When an O atom (bonded to 1 In, 1 Ga and 1 Zn; 2.48 Å from the defect) at an O vacancy holding one H (charge -1; as H on metal; the missing O was bonded to 3 Ga; nearest metals Ga at 1.5 Å, Ga at 1.6 Å, Ga at 2.1 Å, Ga at 2.7 Å and Ga at 3.4 Å) in amorphous In-Ga-Zn oxide (In:Ga:Zn = 1:4:1) is calculated with r2SCAN meta-GGA (remark: such values missed their lab check; a learned potential made the glass; metals trap two of the electrons, and in HSE06 such forms are almost never as stable as charge +1), the quadrupole coupling C_Q of ¹⁷O is 4.90 MHz and the field-gradient asymmetry η is 0.42.

When the reaction H(g) → H(surface) on H-covered Cu(100) at a coverage of 7.9 H atoms/nm², starting from the clean surface (in-plane supercell area: 1.01 nm2) is calculated with r2SCAN+rVV10 (remark: this method missed its lab check; a rebuilt layer, which a real surface needn't reach), the mean reaction energy (from zero up to this coverage) is -2.60 eV.

We ran DFT (PBEsol) on monoclinic (P21/c) Hf0.5Zr0.5O2 with Ca on 3.12% of the cation sites and compensating vacancies on 1.56% of the O sites (clamped to the polar phase's (111) plane at +2% biaxial strain, in its own lowest orientation, one quasi-random Zr16Hf15CaO63 cell) (remark: not checked against measurements) and found that its shortest edge of the pseudocubic cell is 4.954 Å, its middle edge of the pseudocubic cell is 5.118 Å and its longest edge of the pseudocubic cell is 5.324 Å.

We ran r2SCAN meta-GGA on a Ga atom (bonded to 4 O; 3.09 Å from the defect) at an O vacancy (charge +2; the missing O was bonded to 3 In and 1 Zn; nearest metals In at 2.2 Å, Zn at 2.3 Å, In at 2.4 Å, In at 2.6 Å and Ga at 3.1 Å) in amorphous InGaZnO₄ (a-InGaZnO₄) (remark: not checked against measurements; a learned potential made the glass; without the cell's charged background, about 0.2 eV higher per unit of positive charge; with the core hole its sign may differ) and found that its initial-state Ga 1s binding-energy shift (relative to its element's mean in the defect-free film) is 0.17 eV and its initial-state Ga 1s binding-energy shift (relative to the same atom without the defect) is 0.36 eV.

When the gas-phase reaction [NiCl2]2 → 2 NiCl2 is calculated with a collision-limit estimate on PBE0-D3(BJ) (remark: not checked against measurements; a ground state's spin is unsure), the log10 of an upper bound on the high-pressure rate constant in s⁻¹ (200 °C) is 2.7, the log10 of an upper bound on the high-pressure rate constant in s⁻¹ (300 °C) is 5.2 and the log10 of an upper bound on the high-pressure rate constant in s⁻¹ (400 °C) is 7.0.

We ran r2SCAN meta-GGA on an O atom (bonded to 3 In and 1 Zn; 2.80 Å from the defect) at interstitial H (charge -1; as H on metal; nearest metals In at 1.8 Å, In at 2.2 Å, Ga at 2.9 Å, In at 3.0 Å and Zn at 3.7 Å) in non-crystalline In–Ga–Zn oxide with [In]:[Ga]:[Zn] = 3:1:1 (remark: not checked against measurements; a learned potential made the glass; usually not the lowest form at this charge; includes a lasting rearrangement of the glass; without the cell's charged background, about 0.2 eV higher per unit of positive charge; with the core hole its sign may differ) and found that its initial-state O 1s binding-energy shift (relative to its element's mean in the defect-free film) is -0.13 eV and its initial-state O 1s binding-energy shift (relative to the same atom without the defect) is -0.14 eV.

We ran r2SCAN meta-GGA on the polar Pca2₁ phase of Hf₀.₅Zr₀.₅O₂ with 6.25 cat.% Ce (σ = 0, Hf₁₅Zr₁₅Ce₂O₆₄ SQS (one configuration), homogeneous P reversal through P4_2/nmc) (remark: the same calculation in r2SCAN+rVV10 missed its lab check; real films switch at far lower fields) and found that its intrinsic coercive field from the path's steepest slope (forward) is 12.0 MV/cm and its intrinsic coercive field from the path's steepest slope (backward) is 11.8 MV/cm.

When a (101) superlattice of rutile TiO2 and GeO2 (2 and 1 cation planes in turn, stress-free, space group P21/c) is calculated with DD-PBE0 on r2SCAN+rVV10 geometries (remark: not checked against measurements), the calculated band gap is 3.5 eV.

We ran ωB97M-V//ωB97X-D3(BJ) on the insertion TaI₅(g) + SiH₂(g) → Ta(SiH₂I)I₄(g) (remark: this method missed its lab check on transition metals' reaction enthalpies; the bond is only partly broken in the product) and found that its reaction enthalpy at 298 K is -227.9 kJ/mol, its Gibbs energy of reaction at 100 °C and 1 bar is -167.5 kJ/mol, its Gibbs energy of reaction at 200 °C and 1 bar is -151.0 kJ/mol, its Gibbs energy of reaction at 300 °C and 1 bar is -134.6 kJ/mol and its Gibbs energy of reaction at 400 °C and 1 bar is -118.4 kJ/mol.

We ran ωB97M(2)//PBE0-D3(BJ) on the gas-phase reaction AsH2(NH2) → AsH + NH3 (remark: not checked against measurements) and found that its reaction enthalpy at 298 K is 116.1 kJ/mol.

We ran r2SCAN meta-GGA on H_i in a-In-Ga-Zn-O (In:Ga:Zn = 2:1:3) (averaged over O sites with 1 In + 2 Ga neighbours) (remark: a learned potential made the glass; not checked against measurements) and found that its energy relative to the average O site (charge +1) is -0.04 eV.

When an Ag substitutional on Sn in Zn₂SnO₄ (zinc orthostannate) (P4₁22) is calculated with r2SCAN with HSE06 band edges, the highest stable charge is 1 e and the lowest stable charge is -2 e.

When atomic Cl adsorbed on W(110), with half a layer of O in threefold hollows (2×1) (surface coverage 0.88 /nm²) is calculated with RPBE (remark: not checked against measurements), the adsorption energy (negative if bound) is -3.21 eV and the adsorption energy (against half a free Cl2 molecule) is -1.92 eV.

When the Σ7 (21-30)[0001] symmetric tilt grain boundary in hcp Hf is calculated with r2SCAN meta-GGA (remark: not checked against measurements), the work of cleaving the perfect crystal on the boundary's planes is 4.10 J/m².

When a (111) superlattice composed of the perovskites SrTiO₃ and CaTiO₃ (2/2 cation-layer repeat, stress σ = 0, SG P1, axes a_pc ≤ b_pc ≤ c_pc) is calculated with DFT (PBEsol) (remark: not checked against measurements), the lattice constant a is 3.841 Å, the lattice constant b is 3.854 Å, the lattice constant c is 3.855 Å, the volume per formula unit is 57.07 Å³, the mean bond angle at the anions that join octahedra is 160.8 degrees and the largest deviation of a cell angle from 90° is 0.2 degrees.

When interstitial Ta (Taᵢ) diffusion in Ti₅Si₃ (pentatitanium trisilicide) (P6₃/mcm) is calculated with PBEsol on r2SCAN geometries (remark: not checked against measurements), the migration barrier (along [001]) is 1.09 eV, the upper bound on the migration barrier (in all three dimensions) is 3.45 eV, the solution energy at the highest saddle (against bulk Ta) is 3.85 eV, the energy of the true interstitial above the lowest form, where it takes a host atom's site is 0.45 eV and the migration barrier as a true interstitial, never resting on a host atom's site is 0.64 eV.

When aqueous [IrCl(H2O)5]²⁺ (octahedral, singlet) is calculated with ωB97M-V/SMD//B3LYP-D4 with no outer waters (remark: a structure keeps a stray imaginary mode), the intrinsic atomic orbital charge on Ir is 1.29 e, the intrinsic atomic orbital charge on the Cl ligand is -0.53 e, the mean intrinsic atomic orbital charge per water ligand is 0.25 e and the intrinsic atomic orbital charge on the most positive H is 0.456 e.

When the S + Rb system (two neutral atoms in free space) (lowest-energy spin-unrestricted solution found) is calculated with scalar-relativistic r2SCAN, the expectation value of S² (0.5 Å apart) is 3.76, the expectation value of S² (0.6 Å apart) is 3.76, the expectation value of S² (0.7 Å apart) is 3.76, the expectation value of S² (0.8 Å apart) is 3.76, the expectation value of S² (0.9 Å apart) is 0.75 and the expectation value of S² (1 Å apart) is 0.75.

We ran r2SCAN+rVV10 on rescaled rev-vdW-DF2 geometries on substitutional Ga on one Al site 5.8 Å below the Al-terminated RuAl(100) surface (remark: the same calculation in rev-vdW-DF2 missed its lab check on pure metals) and found that its substitution energy (Ga taken from gaseous GaH3 minus 3/2 H2, Al returned to solid Al) is -0.82 eV.

We ran scalar-relativistic PBE0 on the Al + Cl system (two neutral atoms in free space) (lowest-lying state found, measured from the free-atom dissociation limit) (remark: not checked against measurements) and found that its interaction energy (1.5 Å apart) is 2.748 eV, its interaction energy (1.6 Å apart) is -0.527 eV and its interaction energy (1.8 Å apart) is -3.875 eV.

When H trapped at a vacancy of Au in AuAl₂ (purple plague) (Fm3̄m) is calculated with PBEsol on rescaled r2SCAN geometries (remark: not checked against measurements), the log10 of the vacancies per host atom needed to trap half of the H (100 °C) is -13.4, the log10 of the vacancies per host atom needed to trap half of the H (400 °C) is -7.5 and the log10 of the vacancies per host atom needed to trap half of the H (800 °C) is -4.8.

When a Janus H-MoSTe monolayer (S-Mo-Te, Te facing up) on a single WSe₂ layer in AbA CaC registry (stacking written from the bottom layer up, anion sites capitalized, lattice mismatch fully accommodated by strain) is calculated with HSE06-D3(BJ) on r2SCAN+rVV10 geometries (remark: not checked against measurements), the electrostatic potential step (vacuum above minus below) is 1569.3 mV.

When a Si atom (bonded to 4 Si at 2.37 to 2.50 Å; 2.4 Å from the defect's centre; 2.3 Å into the Si from the interface) at a Si vacancy with added 2 H (charge -1; spin moment 1 μB; 4.3 Å into the Si from the interface) in a stack of Si3N4 on Si(001) is calculated with PBEsol ΔSCF on HSE06 geometries (remark: atoms' shifts narrowly missed their lab check; one small model of the interface; the mean of any spin-split line; the frozen core made Si's shifts 12% too large in test molecules), the core-level Si 2p binding-energy shift (relative to the same atom without the defect) is -0.29 eV.

We ran r2SCAN meta-GGA on a Ga atom (bonded to 5 O; to 4 O without the defect; 3.83 Å from the defect) at interstitial H (charge -1; as a hydroxyl; nearest metals Ga at 2.5 Å, In at 2.6 Å, Ga at 2.7 Å, In at 2.7 Å and In at 3.5 Å) in amorphous indium gallium oxide with an atomic In:Ga ratio of 1:2 (remark: such values missed their lab check; a learned potential made the glass; metals trap two of the electrons, and in HSE06 such forms are almost never as stable as charge +1; includes a lasting rearrangement of the glass) and found that its quadrupole coupling C_Q of ⁷¹Ga is 11.3 MHz and its field-gradient asymmetry η is 0.20.